DFT results

Q: What does DFT-r2SCAN give for trigonal Ti8Ga4C3N [P-3m1]?
A: The reflectance (450 nm) is 47 %, the reflectance (550 nm) is 53 %, the reflectance (633 nm) is 52 % and the reflectance (650 nm) is 51 %.